FeCoSn2 (P2/m)
functional: DFT-r2SCAN
average Bader volume per Fe atom: 12.9 Å^3
average Bader volume per Co atom: 13.4 Å^3
average Bader volume per Sn atom: 22.2 Å^3

TiNb4Rh5 (P4/mmm, No. 123)
functional: DFT-r2SCAN
average Bader volume per Ti atom: 8.8 Å^3
average Bader volume per Nb atom: 13.8 Å^3
average Bader volume per Rh atom: 18.1 Å^3